Simulation summary

According to LDA, C15 CaPd2 (space group Fd-3m) has a density of states N(E) averaged over approximately E_F ± 0.2 eV of 0.577 states/eV per atom.
According to GGA-PBEsol, an ultrathin sheet of Se1 Te1 V1 (+3% uniaxial strain in its plane, at right angles to a shortest lattice vector, other dimensions held) has a density of states N(E) averaged over approximately E_F ± 0.2 eV of 0.380 states/eV per atom, a spin polarization around the Fermi energy of -20.11 %, a largest local magnetic moment (spin contribution) of 0.802 μB, a strain energy of 6.918 meV per atom and a uniaxial stress (tension positive) of 2.213 N/m.
According to r²SCAN, Mo1 O6 Sr2 Ti1 (space group P4/mmm) has a density of states N(E) averaged over approximately E_F ± 0.2 eV of 0.236 states/eV per atom.
At the r²SCAN level, B1 In1 P1 Sb1 (space group Pmm2) shows a density of states N(E) averaged over approximately E_F ± 0.2 eV of 0.421 states/eV per atom and a mean carrier speed at the Fermi energy of 7.056 10⁵ m/s.
According to GGA-PBE, Ni1 Ti1 (space group P-6m2) has a density of states N(E) averaged over approximately E_F ± 0.2 eV of 1.462 states/eV per atom and a mean carrier speed at the Fermi energy of 1.977 10⁵ m/s.
At the LDA level, Al5 Ti3 (space group P4/mmm) shows a density of states N(E) averaged over approximately E_F ± 0.2 eV of 0.672 states/eV per atom.
At the GGA-PBE level, B1 Ge2 Nb1 (space group R3m) (at 20 GPa) shows a density of states N(E) averaged over approximately E_F ± 0.2 eV of 0.314 states/eV per atom and a mean carrier speed at the Fermi energy of 6.690 10⁵ m/s.
According to GGA-PBEsol, GeIn2S2Te2 (space group I-4m2) (on the lattice of GeAs2S2Te2) has a density of states N(E) averaged over approximately E_F ± 0.2 eV of 0.281 states/eV per atom.
According to LAK, Al4 Ni3 (space group C2/m) has a density of states N(E) averaged over approximately E_F ± 0.2 eV of 0.480 states/eV per atom.
According to GGA-PBE, C4 Hf3 P1 Sc2 (space group R3m) has a density of states N(E) averaged over approximately E_F ± 0.2 eV of 0.262 states/eV per atom.
At the GGA-PBEsol level, Nb1 Y1 (space group Cm) shows a density of states N(E) averaged over approximately E_F ± 0.2 eV of 1.323 states/eV per atom.
According to optB86b-vdW, Ag3 O2 Tl1 (space group R-3m) (at 7.5 GPa) has a density of states N(E) averaged over approximately E_F ± 0.2 eV of 0.051 states/eV per atom.
According to LDA, Li1 Mg2 Pt1 (space group Fm-3m) (+2% biaxial strain in the (111) plane) has a density of states N(E) averaged over approximately E_F ± 0.2 eV of 0.357 states/eV per atom, a mean carrier speed at the Fermi energy of 8.298 10⁵ m/s, a strain energy of 6.713 meV per atom and an avg. in-plane stress (+ = tension) of 3.500 GPa.
At the GGA-PBEsol level, As1 Br1 Cd2 (space group P-6m2) shows a density of states N(E) averaged over approximately E_F ± 0.2 eV of 0.276 states/eV per atom and a mean carrier speed at the Fermi energy of 4.588 10⁵ m/s.
At the GGA-PBEsol level, Ge1 Mo1 Si1 (space group I4mm) (+0.75% biaxial strain in the (001) plane) (remark: doubtful) shows a density of states N(E) averaged over approximately E_F ± 0.2 eV of 0.117 states/eV per atom.
According to rVV10, Br1 Sb1 Sn1 (space group P3m1) (remark: doubtful: it relaxed to a cell whose proportions differ from the given one's by over 8%) has a density of states N(E) averaged over approximately E_F ± 0.2 eV of 0.400 states/eV per atom, a mean carrier speed at the Fermi energy of 3.790 10⁵ m/s, a C11 of 39.31 GPa, a C12 of 31.16 GPa, a C13 of 24.24 GPa and a C33 of 38.47 GPa.